Simulation summary

| crystal | system | method | remark | result |
|---|---|---|---|---|
| reaction Ti(cyclo[CCHCHCHCH])(Cp)* → Ti(Cp)* + cyclo[CCHCHCHCH]* on Si-terminated C49-TiSi2(021) (axes a < c < b) | - | RPBE//rev-vdW-DF2 | the surface itself rearranges | activation barrier from the adsorbed reactant 1.12 eV |
| the reaction AlH(acac)* → Al(acac)* + H* on Al/Ir-terminated IrAl(110) | acac: acetylacetonate | RPBE//rev-vdW-DF2 | a bond is so stretched that an adsorbate may be little more than its pieces | activation barrier from the adsorbed reactant 0.21 eV |
| elementary step SiHCl* → SiCl* + H* on the Si-terminated (210) surface of HfSi (cell with b < c < a) | - | RPBE//rev-vdW-DF2 | - | activation barrier from the adsorbed reactant 0.53 eV |
| SiF4* → SiF3* + F* on Mo(110) | - | rev-vdW-DF2 | this method missed its lab check; the saddle is mainly another motion than the bond's breaking | activation barrier from the adsorbed reactant 0.16 eV; energy of the transition state relative to the gas-phase reactant -0.06 eV |
| reaction Rh(cod)(Cp)* → Rh(cyclo[CH2CH2CHCHCH2CHCHCH])(Cp)* + H* on Rh(111) precovered with 5.1 O per nm² | 1.57 nm² cell, cod: 1,5-cyclooctadiene | r²SCAN+rVV10//rev-vdW-DF2 | the same calculation in rev-vdW-DF2 missed its lab check on clean surfaces' barriers; the slab's lower magnetic state isn't used | activation barrier from the adsorbed reactant 0.84 eV; energy of the transition state less that on the clean surface, both relative to the gas 0.01 eV |
| reaction Ru(PhEt)(chd)* → Ru(chd)* + PhEt* on Ru(0001) precovered with 10.1 H per nm² | 1.59 nm² cell, PhEt: ethylbenzene, chd: 1,3-cyclohexadiene | r²SCAN+rVV10//rev-vdW-DF2 | the same calculation in rev-vdW-DF2 missed its lab check on clean surfaces' barriers; the search may have missed a lower arrangement of the layer; the path may rise further; only an estimate, as no saddle converged | activation barrier from the adsorbed reactant 1.47 eV |
| CH3CH(CH)NC(CH3)N* → CH3CH(C)NC(CH3)N* + H* on Co(0001) | - | optB88-vdW//rev-vdW-DF2 | the same calculation in rev-vdW-DF2 missed its lab check | activation barrier from the adsorbed reactant 0.57 eV |
| reaction C2H5* → CH3CH* + H* on Si-terminated ZrSi2(021) (axes c < a < b) | - | optB88-vdW//rev-vdW-DF2 | the same calculation in rev-vdW-DF2 missed its lab check | activation barrier from the adsorbed reactant 1.07 eV |